Computed values

r2SCAN gives Ga8Pd3Mg3 (Immm) a dNN(Ga–Ga) of 2.49 Å, a dNN(Pd–Ga) of 2.56 Å, a dNN(Mg–Pd) of 2.76 Å and a dNN(Mg–Ga) of 2.93 Å.
r²SCAN+U gives Mn3SnO6 (Pc) a dNN(Mn–O) of 1.87 Å and a dNN(Sn–O) of 2.02 Å.
r²SCAN+rVV10 predicts that Cs3HClF (P2_1/m) has a dNN(Cs–F) of 2.75 Å, a dNN(Cs–H) of 2.97 Å and a dNN(Cs–Cl) of 3.47 Å.
r2SCAN predicts that SnAuLa2 (P2_1/m) has a dNN(Au–Sn) of 3.04 Å and a dNN(La–Au) of 3.17 Å.